Simulation summary

formula  space group  measured  theory  formation energy [eV per atom]
ZrTi$_4$C$_5$  R$\bar{3}$m, #166  -  r2SCAN meta-GGA  -0.94
La2CdSn2  P4/m  -  DFT (PBEsol)  -0.61
RbAlO$_2$  Fd$\bar{3}$m, #227  -  HSE06 hybrid DFT  -2.60
AgAlS$_2$  P3m1, #156  -  HSE06 hybrid DFT  -0.83
PaUO5  Pmma  -  r2SCAN+rVV10  -3.67
In$_7$IrSiO$_8$  F$\bar{4}$3m, #216  -  DFT (PBE)  -1.48
Ra$_2$BiO$_3$I  P2$_1$/m, #11  -  r2SCAN+rVV10  -2.18
AlGeSbO$_6$  P4$_2$nm, #102  -  r2SCAN meta-GGA  -2.16
Li$_5$GeN$_3$  C222$_1$, #20  -  r2SCAN+rVV10  -0.63
SmBi$_2$O$_4$Cl  P4/mmm, #123  -  r2SCAN+rVV10  -2.27
CaMoF$_5$  C2/c, #15  -  DFT (PBE)  -2.94
TlF  Pnma, #62  TlF (Pbcm): formation enthalpy = -324.7 kJ/mol (298 K)  optB86b-vdW  -1.75
ZrNTe  R$\bar{3}$m, #166  -  r2SCAN meta-GGA  -1.32
Cr$_2$CoNiAs$_4$  Pmna, #53  -  DFT (PBE)  -0.18
LiTlCoS$_2$  Imma, #74  -  r2SCAN meta-GGA  -0.77
SrMnN$_2$  R$\bar{3}$m, #166  -  r2SCAN meta-GGA  -0.58